Computed values

CdNSe2S (space group P-1, No. 2); r2SCAN meta-GGA (remark: doubtful: it includes the strain energy of another functional's geometry); mixing energy relative to CdNSe3 and CdNS3 in the R-3 structure -4.912 meV per atom
ordered CdNSe1.5S1.5 (space group P1, No. 1); r2SCAN meta-GGA (remark: doubtful: it includes the strain energy of another functional's geometry); mixing energy relative to CdNSe3 and CdNS3 in the R-3 structure -3.158 meV per atom